Simulation summary

compound & space group & case & functional & remark & static k value \\
\hline
ordered Ca$_2$SnSe$_{0.5}$S$_{3.5}$ & Pm & - & PBEsol & doubtful & 16.0 \\
ordered In$_{0.4}$Al$_{0.6}$As$_{0.6}$P$_{0.4}$ & R3m & at 1.5 GPa & PBEsol & - & 12.3 \\